Simulation summary

Q: What does transition-state theory on rev-vdW-DF2//r2SCAN+rVV10 (no better than guessing on published processes) give for the initial uptake of RuO4 after the inhibitor thiophene (100 Pa; a layer with a one-molecule gap in each cell wherever it stays) on bare TiN(100) versus amorphous Si3N4 with 4.3 NH2 and 4.3 NH per nm² (precursor at 10 Pa) (remark: this method missed its lab check on sticking probabilities; first steps on ideal surfaces, not a film's selectivity; one patch of a glass that a learned potential made; the limits are for a further step that takes 1 s or no time; the slab has a lower form; this approach missed its lab check on selectivity)?
A: The lower limit of the base-10 logarithm of the rate of uptake on TiN(100) relative to that on Si3N4 at 350 °C is 7.8 and the upper limit of lg(R_TiN(100)/R_Si3N4) at T = 350 °C is 10.1.